DFT results

When the reaction Sc(Me-amd)(Cp)* → Sc(Cp)* + Me-amd* on Sc/Si-terminated ScSi(010) (axes c < a < b) (Me-amd: N,N'-dimethylacetamidinate) is calculated with r²SCAN+rVV10//rev-vdW-DF2 (remark: the same calculation in rev-vdW-DF2 missed its lab check), the barrier height from the adsorbed reactant to the transition state is 1.85 eV. We ran harmonic transition-state theory on r²SCAN+rVV10//rev-vdW-DF2 on the reaction Ru(tmm)(CO)3* → Ru(CH2C(CH)CH2)(CO)3* + H* on Ru(10-15) precovered with 8.9 CO per nm² (1.69 nm² cell, tmm: trimethylenemethane) (remark: the same calculation in rev-vdW-DF2 missed its lab check on clean surfaces' barriers; an adsorbed state may be short-lived; may be too fast, as any rise to the separated fragments isn't counted) and found that its log10(k1/s⁻¹), forward step, T = 200 °C is 2.5, its log10(k1/s⁻¹), forward step, T = 300 °C is 4.3 and its log10(k1/s⁻¹), forward step, T = 400 °C is 5.7. We ran HSE06 on a V_O–2H complex near the Al2O3/Ge(001) interface (interface 1 (upper Ge(001) against Al2O3) + 0.4 Å into a-Al2O3) (remark: one site in one model) and found that its total spin magnetisation in charge state -1 is 1 Bohr magnetons and its max. Hirshfeld spin per atom (Ge, q = -1) is 0.40 Bohr magnetons. When a molybdenum-for-indium substitution (Mo_In) in bixbyite indium oxide (space group #206) (charge +2, spin 1/2, on the In site with 6 O at a mean 2.19 Å, about C2 symmetry, nucleus: O with 1 Mo at 1.93 Å and 3 In at 2.29 to 2.36 Å, 1.93 Å from the atom with the most spin, mean of 2 alike) is calculated with PBEsol on HSE06 geometries, the isotropic part of the ¹⁷O hyperfine tensor is -6.96 MHz, the anisotropic ¹⁷O hyperfine coupling constant b (A∥ = a + 2b) is -6.77 MHz, the ¹⁷O CQ is 2.09 MHz and the net spin within the atom's Voronoi cell is 0.047 electrons. When randomly placed F atoms on Si sites in TiSi2 (space group Fddd) (2.9 per 100 lattice sites, or 4% of the Si sites) is calculated with r²SCAN on PBEsol geometries, the density of states at the Fermi level is 0.34 states/(eV atom). We ran r²SCAN on an O atom (bonded to 3 In and 1 Ga; 3.76 Å from the defect) at an O vacancy (charge 0; the missing O was bonded to 4 In; nearest metals In at 1.6 Å, In at 2.2 Å, In at 2.2 Å, In at 2.6 Å and In at 3.6 Å) in a-In-Ga-O (cation ratio In:Ga = 2:1) (remark: not checked against measurements; a learned potential made the glass; with the core hole its sign may differ) and found that its initial-state O 1s core-level binding energy shift relative to the O average in the defect-free film is -0.06 eV and its ΔEB(O 1s, initial state) with respect to the same site in the defect-free cell is -0.42 eV. When the reaction Co(CO)3(NO) → Co(CO)2(NO)* + CO (neutral ligand's displacement) on β-Si3N4 (0001) surface with NH2 and NH densities of 6.0 and 6.0 nm⁻², respectively (1.50 nm² supercell) is calculated with transition-state theory on rev-vdW-DF2//r²SCAN+rVV10 (remark: not checked against measurements; a higher saddle may lie on the way), the log10 of the rate coefficient in s⁻¹ for crossing the barrier out of the adsorbed state at 300 °C is 3.6 and the log10 of the rate coefficient in s⁻¹ for crossing the barrier out of the adsorbed state at 400 °C is 4.9. When a scandium-for-hafnium substitution adjacent to an interstitial lithium atom (Sc_Hf–Li_i) in monoclinic hafnium oxide (space group #14) (charge +1, spin 1/2, about C1 symmetry, nucleus: O with 3 Hf at 2.03 to 2.18 Å, 2.79 Å from the atom with the most spin) is calculated with PBEsol on HSE06 geometries, the isotropic part of the ¹⁷O hyperfine tensor is -4.57 MHz, the anisotropic ¹⁷O hyperfine coupling constant b (A∥ = a + 2b) is -9.18 MHz and the net spin within the atom's Voronoi cell is 0.058 electrons.